First-principles data

compound; space group; case; functional; result
α-N4Si3; -; neutral nitrogen vacancy defect (site 2 of 4), 28-atom cell, Si-rich; PBE; E_f 3.57 eV
VNbO4; I41md; -; PBEsol; "density of electronic states g(E) within roughly 0.4 eV on either side of the Fermi level 0.407 states/eV per atom; spin polarization around the Fermi energy 76.11 %; largest atomic spin magnetic moment 1.285 Bohr magnetons"
Al3InSb2As2; Cmm2; -; PBE+D3; "mh* (harmonic average over directions) 0.158 mₑ; modulus of rigidity (Hill average) 30.90 GPa; E_Hill 78.52 GPa; highest Gamma-point phonon wavenumber of the calculated cell 348.9 1/cm; alloy formation enthalpy from the P-43m parent compounds Al3InSb4 and Al3InAs4 29.88 meV atom⁻¹"
N2OSiTi; Cc; -; PBEsol; "modulus of rigidity (Hill average) 44.22 GPa; E_Hill 116.7 GPa; VRH Poisson's ratio 0.319; longitudinal wave velocity of the polycrystalline aggregate 7.683 km/s; polycrystalline shear wave velocity 3.958 km/s; Debye temperature derived from elastic moduli 546.0 K"